First-principles data

When FrTlI₂ [R3̄m] is calculated with r2SCAN+rVV10, the density of states effective mass for electrons is 0.46 m0, the CB effective density of states at 300 K is 7.7e+18 cm⁻³, the energy difference between the first and second conduction bands is 1.29 eV, the valence-band hole effective mass is 1.9 m0, the effective hole mass for density of states calculations is 5.8 m0 and the N_v at 300 K is 3.5e+20 cm⁻³. We ran r2SCAN+U+rVV10 on Ag2FeBr4 [I-42m] and found that its density of states effective mass for electrons is 0.48 m0, its CB effective density of states at 300 K is 8.4e+18 cm⁻³, its separation between the lowest conduction band and the next one of the same spin is 0.28 eV, its valence-band hole effective mass is 1.9 m0, its effective hole mass for density of states calculations is 2.5 m0 and its N_v at 300 K is 1e+20 cm⁻³. We ran r2SCAN+rVV10 on Cs₂Cd₃SiAs₄ [C222] and found that its density of states effective mass for electrons is 0.22 m0, its CB effective density of states at 300 K is 2.5e+18 cm⁻³, its energy difference between the first and second conduction bands is 1.06 eV, its valence-band hole effective mass is 0.48 m0, its effective hole mass for density of states calculations is 1.4 m0 and its N_v at 300 K is 4.3e+19 cm⁻³. When AcSb₅O₁₂ [R3̄m] is calculated with r2SCAN, the density of states effective mass for electrons is 3.6 m0, the CB effective density of states at 300 K is 1.7e+20 cm⁻³, the energy difference between the first and second conduction bands is 0.96 eV, the valence-band hole effective mass is 2.5 m0, the effective hole mass for density of states calculations is 9.2 m0 and the N_v at 300 K is 7e+20 cm⁻³. We ran r2SCAN+U on ZnNi₂TeO₆ [Pnnm] and found that its density of states effective mass for electrons is 0.35 m0, its CB effective density of states at 300 K is 5.2e+18 cm⁻³, its separation between the lowest conduction band and the next one of the same spin is 1.39 eV, its valence-band hole effective mass is 7.5 m0, its effective hole mass for density of states calculations is 14 m0 and its N_v at 300 K is 1.3e+21 cm⁻³. We ran r2SCAN+U on FeVF₆ [R3̄] and found that its density of states effective mass for electrons is 2.0 m0, its CB effective density of states at 300 K is 7.2e+19 cm⁻³, its separation between the lowest conduction band and the next one of the same spin is 0.24 eV, its ΔE from CBM to opposite-spin CBM is 1.89 eV, its valence-band hole effective mass is 7.7 m0 and its effective hole mass for density of states calculations is 15 m0. When Tl₃SrMn₂Cl₉ [P3̄m1] is calculated with r2SCAN+U+rVV10, the density of states effective mass for electrons is 1.1 m0, the CB effective density of states at 300 K is 3e+19 cm⁻³, the separation between the lowest conduction band and the next one of the same spin is 0.28 eV, the valence-band hole effective mass is 8.1 m0, the effective hole mass for density of states calculations is 17 m0 and the N_v at 300 K is 1.7e+21 cm⁻³. We ran r2SCAN+rVV10 on C₁₃H₁₆N₄O₂ [P2₁2₁2] and found that its density of states effective mass for electrons is 7.0 m0, its CB effective density of states at 300 K is 4.7e+20 cm⁻³, its energy difference between the first and second conduction bands is 0.00 eV, its valence-band hole effective mass is 27 m0, its effective hole mass for density of states calculations is 20 m0 and its N_v at 300 K is 2.2e+21 cm⁻³. We ran r2SCAN+rVV10 on AgHg2RhF8 [P2/m] and found that its density of states effective mass for electrons is 0.59 m0, its CB effective density of states at 300 K is 1.1e+19 cm⁻³, its energy difference between the first and second conduction bands is 1.71 eV, its valence-band hole effective mass is 3.6 m0, its effective hole mass for density of states calculations is 4.9 m0 and its N_v at 300 K is 2.7e+20 cm⁻³. When Rb₄Ce₃NpS₈ [R3̄m] is calculated with r2SCAN+rVV10, the density of states effective mass for electrons is 0.55 m0, the CB effective density of states at 300 K is 1e+19 cm⁻³, the separation between the lowest conduction band and the next one of the same spin is 0.02 eV, the ΔE from CBM to opposite-spin CBM is 0.26 eV, the effective hole mass for density of states calculations is 22 m0 and the N_v at 300 K is 2.6e+21 cm⁻³. When RbCuTiS3 [P21/m] is calculated with r2SCAN, the density of states effective mass for electrons is 2.1 m0, the CB effective density of states at 300 K is 7.6e+19 cm⁻³, the energy difference between the first and second conduction bands is 0.05 eV, the valence-band hole effective mass is 1.0 m0, the effective hole mass for density of states calculations is 2.2 m0 and the N_v at 300 K is 8.4e+19 cm⁻³. When Pb₃Ti₂O₇ [I4/mmm] is calculated with r2SCAN, the density of states effective mass for electrons is 2.5 m0, the CB effective density of states at 300 K is 1e+20 cm⁻³, the energy difference between the first and second conduction bands is 0.00 eV, the valence-band hole effective mass is 0.56 m0, the effective hole mass for density of states calculations is 1.6 m0 and the N_v at 300 K is 5e+19 cm⁻³. We ran r2SCAN on NaAmNb₄O₁₂ [I4/mmm] and found that its density of states effective mass for electrons is 7.0 m0, its CB effective density of states at 300 K is 4.6e+20 cm⁻³, its separation between the lowest conduction band and the next one of the same spin is 1.01 eV, its ΔE from CBM to opposite-spin CBM is 0.37 eV, its valence-band hole effective mass is 2.5 m0 and its effective hole mass for density of states calculations is 6.3 m0. We ran r2SCAN+rVV10 on KNa₂TlCl₄ [P2/m] and found that its density of states effective mass for electrons is 0.98 m0, its CB effective density of states at 300 K is 2.4e+19 cm⁻³, its energy difference between the first and second conduction bands is 1.04 eV, its valence-band hole effective mass is 1.6 m0, its effective hole mass for density of states calculations is 3.1 m0 and its N_v at 300 K is 1.4e+20 cm⁻³. We ran r2SCAN on NaTl₂F₇ [R3̄m] and found that its density of states effective mass for electrons is 0.49 m0, its CB effective density of states at 300 K is 8.6e+18 cm⁻³, its energy difference between the first and second conduction bands is 1.67 eV, its valence-band hole effective mass is 6.7 m0, its effective hole mass for density of states calculations is 22 m0 and its N_v at 300 K is 2.6e+21 cm⁻³. We ran r2SCAN+rVV10 on K₄Sm₃BiS₈ [R3̄m] and found that its density of states effective mass for electrons is 1.1 m0, its CB effective density of states at 300 K is 2.9e+19 cm⁻³, its energy difference between the first and second conduction bands is 0.00 eV, its valence-band hole effective mass is 1.9 m0, its effective hole mass for density of states calculations is 7.5 m0 and its N_v at 300 K is 5.1e+20 cm⁻³. We ran r2SCAN on Sr₂YSbO₆ [R3̄] and found that its density of states effective mass for electrons is 0.43 m0, its CB effective density of states at 300 K is 7.1e+18 cm⁻³, its energy difference between the first and second conduction bands is 1.45 eV, its valence-band hole effective mass is 3.2 m0, its effective hole mass for density of states calculations is 8.7 m0 and its N_v at 300 K is 6.5e+20 cm⁻³. We ran r2SCAN on Li2TaO3 [Fddd] and found that its density of states effective mass for electrons is 5.6 m0, its CB effective density of states at 300 K is 3.3e+20 cm⁻³, its energy difference between the first and second conduction bands is 0.00 eV, its valence-band hole effective mass is 2.4 m0, its effective hole mass for density of states calculations is 4.0 m0 and its N_v at 300 K is 2e+20 cm⁻³. When C₁₈H₁₂N₂O₄ [P1̄] is calculated with r2SCAN+rVV10, the density of states effective mass for electrons is 7.2 m0, the CB effective density of states at 300 K is 4.8e+20 cm⁻³, the energy difference between the first and second conduction bands is 0.26 eV, the valence-band hole effective mass is 4.3 m0, the effective hole mass for density of states calculations is 6.6 m0 and the N_v at 300 K is 4.3e+20 cm⁻³. We ran r2SCAN+rVV10 on HgH₄TeO₆ [Pna2₁] and found that its density of states effective mass for electrons is 0.49 m0, its CB effective density of states at 300 K is 8.5e+18 cm⁻³, its energy difference between the first and second conduction bands is 1.08 eV, its valence-band hole effective mass is 5.4 m0, its effective hole mass for density of states calculations is 6.9 m0 and its N_v at 300 K is 4.5e+20 cm⁻³. We ran r2SCAN on orthorhombic LiTiO(PO₄) and found that its density of states effective mass for electrons is 14 m0, its CB effective density of states at 300 K is 1.4e+21 cm⁻³, its energy difference between the first and second conduction bands is 0.00 eV, its valence-band hole effective mass is 2.9 m0, its effective hole mass for density of states calculations is 5.2 m0 and its N_v at 300 K is 2.9e+20 cm⁻³. When Cs₃RbNa₂As₂ [P3m1] is calculated with r2SCAN+rVV10, the density of states effective mass for electrons is 0.18 m0, the CB effective density of states at 300 K is 2e+18 cm⁻³, the energy difference between the first and second conduction bands is 1.61 eV, the valence-band hole effective mass is 4.1 m0, the effective hole mass for density of states calculations is 6.2 m0 and the N_v at 300 K is 3.9e+20 cm⁻³. When C₁₁H₈Cl₄N₃ORe [P1̄] is calculated with r2SCAN+rVV10, the density of states effective mass for electrons is 5.8 m0, the CB effective density of states at 300 K is 3.5e+20 cm⁻³, the energy difference between the first and second conduction bands is 0.05 eV, the valence-band hole effective mass is 9.5 m0, the effective hole mass for density of states calculations is 7.9 m0 and the N_v at 300 K is 5.6e+20 cm⁻³. We ran r2SCAN on Na2Li2SeS [P4mm] and found that its density of states effective mass for electrons is 0.31 m0, its CB effective density of states at 300 K is 4.3e+18 cm⁻³, its energy difference between the first and second conduction bands is 0.60 eV, its valence-band hole effective mass is 1.0 m0, its effective hole mass for density of states calculations is 5.3 m0 and its N_v at 300 K is 3.1e+20 cm⁻³. When C12H11NO2S2 [P-1] is calculated with r2SCAN+rVV10, the density of states effective mass for electrons is 5.5 m0, the CB effective density of states at 300 K is 3.3e+20 cm⁻³, the energy difference between the first and second conduction bands is 0.00 eV, the valence-band hole effective mass is 8.6 m0, the effective hole mass for density of states calculations is 10 m0 and the N_v at 300 K is 7.9e+20 cm⁻³. When Na₄LiOsO₆ [C2/m] is calculated with r2SCAN, the density of states effective mass for electrons is 9.0 m0, the CB effective density of states at 300 K is 6.7e+20 cm⁻³, the separation between the lowest conduction band and the next one of the same spin is 0.03 eV, the valence-band hole effective mass is 10 m0, the effective hole mass for density of states calculations is 13 m0 and the N_v at 300 K is 1.2e+21 cm⁻³. When Tl3HSe2O8 [C2/m] is calculated with r2SCAN, the density of states effective mass for electrons is 3.0 m0, the CB effective density of states at 300 K is 1.3e+20 cm⁻³, the energy difference between the first and second conduction bands is 0.09 eV, the valence-band hole effective mass is 2.7 m0, the effective hole mass for density of states calculations is 8.0 m0 and the N_v at 300 K is 5.7e+20 cm⁻³. When monoclinic RbH₂PO₄ [P2₁/c] is calculated with r2SCAN, the density of states effective mass for electrons is 0.50 m0, the CB effective density of states at 300 K is 9e+18 cm⁻³, the energy difference between the first and second conduction bands is 1.82 eV, the valence-band hole effective mass is 11 m0, the effective hole mass for density of states calculations is 8.7 m0 and the N_v at 300 K is 6.4e+20 cm⁻³. When C₈H₁₀BLiO₁₀ [P1̄] is calculated with r2SCAN+rVV10, the density of states effective mass for electrons is 18 m0, the CB effective density of states at 300 K is 2e+21 cm⁻³, the energy difference between the first and second conduction bands is 0.01 eV, the valence-band hole effective mass is 28 m0, the effective hole mass for density of states calculations is 13 m0 and the N_v at 300 K is 1.1e+21 cm⁻³. When SrMn₂AsP [I4mm] is calculated with r2SCAN, the density of states effective mass for electrons is 1.5 m0, the CB effective density of states at 300 K is 4.5e+19 cm⁻³, the separation between the lowest conduction band and the next one of the same spin is 0.42 eV, the valence-band hole effective mass is 1.0 m0, the effective hole mass for density of states calculations is 2.2 m0 and the N_v at 300 K is 8.2e+19 cm⁻³. When Ba₂MoO₅ [I4mm] is calculated with r2SCAN, the density of states effective mass for electrons is 3.1 m0, the CB effective density of states at 300 K is 1.4e+20 cm⁻³, the energy difference between the first and second conduction bands is 0.84 eV, the valence-band hole effective mass is 12 m0, the effective hole mass for density of states calculations is 18 m0 and the N_v at 300 K is 1.9e+21 cm⁻³. When NpO₂Br₂ [I4/mmm] is calculated with r2SCAN+rVV10, the density of states effective mass for electrons is 7.5 m0, the CB effective density of states at 300 K is 5.1e+20 cm⁻³, the separation between the lowest conduction band and the next one of the same spin is 0.00 eV, the valence-band hole effective mass is 1.6 m0, the effective hole mass for density of states calculations is 3.1 m0 and the N_v at 300 K is 1.4e+20 cm⁻³.